{"formula": "NbMoSe3Te", "sg": "No. 156", "case": "-1% biaxial strain in the (0001) plane", "xc": "LDA", "calculated energy band gap [eV]": 0.00}